Simulation summary

When Cd6S4SeTe (Cm) is calculated with PET-OMat-S (machine-learned potential), the lowest zone-center optical phonon frequency (negative if imaginary) is 27.06 cm-1. When AuPS2 (Pm) is calculated with PBEsol+D3, the hole effective mass mh* harmonically averaged over directions is 0.841 m_e.